Calculated properties

A neutral Pd vacancy in Pd2OCl2 (I41/amd) (30-atom cell) was studied in r²SCAN, where its net spin moment of the cell equals 2 μB and its largest spin moment on one atom equals 0.327 μB. Se-site As (As_Se) (site 1 of 2) in Hg4SSe3 (Pmn21, No. 31) (1 in 12) was studied in BLYP (remark: doubtful), where its net spin moment of the cell equals 0.499 μB and its largest spin moment on one atom equals 0.059 μB. Sb substituting for Te in Fr2CdTe2 (Ibam) (1 in 12) was studied in vdW-DF2, where its net spin moment of the cell equals 1.006 μB and its largest spin moment on one atom equals 0.266 μB. As substituting for Te (site 3 of 3) in a sheet of Sb4STe5 (1 in 10) was studied in LDA (remark: doubtful), where its net spin moment of the cell equals 0.000 μB and its largest spin moment on one atom equals 0.000 μB.